Calculated properties

r²SCAN predicts that FeAlN(110) (No. 129) has a surface energy of 1.45 J/m2.
r²SCAN gives Ba3B2N4(321) (No. 221) (remark: perhaps lowered by a distortion) a surface energy of 0.72 J/m2.
r²SCAN predicts that Sr2Th3CSb3(0001) (No. 193) has a surface energy of 0.73 J/m2.
r²SCAN predicts that the (2-1-12) surface of LaTiTaO6 (P312) has a surface energy of 1.08 J/m2.
r²SCAN gives BaPbHf2O6(210) (No. 225) a surface energy of 1.30 J/m2.
r²SCAN gives Ba2LuBO2N2(110) (No. 12) a surface energy of 0.93 J/m2.
r2SCAN+D4 gives SbTe2(01-11) (No. 164) a surface energy of 0.25 J/m2.
r2SCAN+rVV10 predicts that the (100) surface of InAlSe2 (I4/mcm) has a surface energy of 0.29 J/m2.
r²SCAN gives the (100) surface of Ba2AcSF5 (P4/nmm) a surface energy of 0.57 J/m2.
r2SCAN+D4 predicts that LaSbSe4(001) (No. 11) has a surface energy of 0.34 J/m2.
r²SCAN gives RhIr3Si2(211) (No. 115) a surface energy of 2.33 J/m2.
r²SCAN gives the (100) surface of TiTa2Co2CuInSn2 (Imm2) (no spin) a surface energy of 2.17 J/m2.
r²SCAN predicts that Mg15BeO16(331) (No. 216) (remark: perhaps lowered by a distortion) has a surface energy of 0.51 J/m2.
r2SCAN+U gives the (210) surface of Ni16CoSi7O32 (P-43m) (remark: may be polar) a surface energy of 1.97 J/m2.
r2SCAN+rVV10 predicts that Sr3Pd2B2ON2(112) (No. 139) has a surface energy of 0.94 J/m2.
r²SCAN gives the (111) surface of YCoSi2 (Cmcm) (no spin) a surface energy of 1.63 J/m2.